When TiGa7 (Fm-3m, no. 225) is calculated with SevenNet-l3i5 (machine-learned potential) (remark: without LO-TO splitting), the highest zone-center phonon is 191 cm-1.
When Sn2Cd3Se3Te2 (R-3m, no. 166) (at the lattice parameters of Sn2Ge3Se3Te2) is calculated with r2SCAN, the density of states within about 0.2 eV of the Fermi level is 0.149 states/eV per atom.
We ran r2SCAN on NaSrRhF6 (P312, no. 149) (biaxial ε_∥ = +0.8%, (0001) plane) and found that its volume is 15 Å³/atom.
When PtAu4 (Immm, no. 71) is calculated with MS0 (remark: doubtful: it includes the strain energy of another functional's geometry), the formation energy is 0.1 eV/atom.
We ran PBEsol on NaBrF2 (R-3m, no. 166) (remark: without LO-TO splitting) and found that its highest zone-center phonon is 467 cm-1.
When TiRuAs (P-62m, no. 189) is calculated with PET-OMat-S (machine-learned potential), the volume is 15 Å³/atom.
We ran PBEsol on SrOsFeS6 (P-31m, no. 162) and found that its formation energy is -0.6 eV/atom.
We ran PET-OMat-S (machine-learned potential) on Ti2MnPt2CoAl2 (P-4m2, no. 115) and found that its elastic constant C44 is 98.85 GPa, its Poisson's ratio (Hill average) is 0.315, its longitudinal speed of sound in a polycrystal is 5.347 km/s, its transverse speed of sound in a polycrystal is 2.782 km/s and its elastic Debye temperature is 385.2 K.